| compound | space group | case | functional | remark | result |
|---|---|---|---|---|---|
| aqueous HF etch step on SiN_x (cage cluster Si4(NH)6, Si-N bond broken at corner SiF-NH, other corners H-passivated) | - | 3 extra explicit H2O, [etchant] = 1 M, associative alternative to the lowest pathway found | PBE0-D3(BJ)/SMD//B3LYP-D4 | this method missed its lab check; ωB97M-V's Si-N barriers are far below those from measured etch rates | largest free energy barrier at 25 °C measured from the reactants or any preceding minimum 44.5 kJ mol⁻¹ |
| alpha-quartz SiO2 | P3221 | interstitial C, charge -1, C1 symmetry, local vibrational mode: the 2nd highest of 2, an asymmetric Si-C-Si stretch, in a phonon gap | r²SCAN | - | proportion of the vibrational mode's kinetic energy localised on the carbon of the defect 0.34; kinetic energy distribution (KED) fraction for one oxygen atom in the vicinity of the defect 0.27; fraction of the mode's kinetic energy on a Si atom 1.82 Å from the defect's C atom 0.09; fraction of the mode's kinetic energy on a Si atom 1.81 Å from the defect's C atom 0.06; polar angle θ of the displacement relative to c (defect C) 56 degrees |
| amorphous HfO2 surface with an OH density of 6.7 nm⁻² | - | reaction O-[C3H9Si]* + Hf(NMe2)4 → O-Hf(NMe2)3* + [C3H9Si]NMe2 (Hf(NMe2)4 = tetrakis(dimethylamido)hafnium) at a full inhibitor layer of methoxytrimethylsilane (bound by SiMe3(OMe) + H* → SiC3H9* + CH4O; 2.5 per nm²), less one molecule per cell,, in-plane cell area 1.19 nm², pressure of the gas 10 Pa | transition-state theory on r2SCAN+rVV10 | not checked against measurements; one patch of a glass that a learned potential made; with estimated vibrations | log₁₀ of the Arrhenius prefactor for the surface reaction starting from the adsorbed state, in s⁻¹, at 250 °C 7.5; log10 of the rate constant from the adsorbed state in s⁻¹ at 250 °C -6.2 |
| gaseous Mo(allyl)2⁺ | - | quartet, cation of: bis(allyl)molybdenum | ωB97X-D3(BJ) | - | zero-point vibrational energy (ZPVE) 3.823 eV |
| gas-phase reaction BCl2(OiPr) → BCl(OiPr) + Cl | - | - | ωB97M(2)//PBE0-D3(BJ) | not checked against measurements | BDE at 298 K 503.5 kJ mol⁻¹ |
| amorphous gallium zinc oxide with an atomic Ga:Zn ratio of 1:5 | - | O atom (neighbours Ga at 1.87 Å (which has 3 O), Zn at 1.92 Å (4 O), Zn at 2.06 Å (4 O), Zn at 2.19 Å (4 O); 2.81 Å from the defect) at an O vacancy (charge +1; the missing O was bonded to 2 Ga and 1 Zn; nearest metals Ga at 1.6 Å, Zn at 2.0 Å, Ga at 2.9 Å, Zn at 3.0 Å and Ga at 3.4 Å) | LAK on r2SCAN geometries | a learned potential made the glass; this form is never the stable one in HSE06 | atomic s spin population ρs in the PAW sphere 0.007 electrons; spin-up minus spin-down p occupancy of the atom's PAW sphere 0.066 electrons |
| isolated S⁰–S⁰ atom pair | - | lowest electronic state found, relative to the separated-atom limit | scalar-relativistic CCSD(T) | not checked against measurements | interaction energy at a separation of 1 Å 70.12 eV; interaction energy at a separation of 1.1 Å 42.88 eV; interaction energy at a separation of 1.2 Å 24.53 eV; interaction energy at a separation of 1.3 Å 12.65 eV; interaction energy at a separation of 1.4 Å 5.186 eV; interaction energy at a separation of 1.5 Å 0.635 eV |
| reaction ZrCl* → Zr* + Cl* on Si-terminated ZrSi2(021) (axes c < a < b) | - | - | rev-vdW-DF2 | this method puts whole depositions too far uphill | ΔE of reaction with adsorbates at infinite separation 0.65 eV |